DFT results

DFT (r2SCAN) gives Y2Pt4Zn3Ga (P-4m2) a ratio of absorption cross-section to particle volume for a small sphere suspended in water at wavelengths of 400 to 700 nm of 24 μm²/μm³ and a ratio of absorption cross-section to particle volume for a small sphere suspended in water at wavelengths of 700 to 1350 nm of 4.7 μm²/μm³.
r2SCAN+U gives Bi2MnIrO8 (Cmmm) a V_zz at the Bi nucleus of 15.0 ×10²¹ V/m², a (V_xx − V_yy)/V_zz at the Bi site of 0.93, an absolute value of the nuclear quadrupole coupling constant of bismuth of 153 MHz, a position of the highest-frequency peak in the bismuth NQR spectrum of 23.6 MHz, a V_zz at the Mn nucleus of 1.20 ×10²¹ V/m² and a (V_xx − V_yy)/V_zz at the Mn site of 0.30.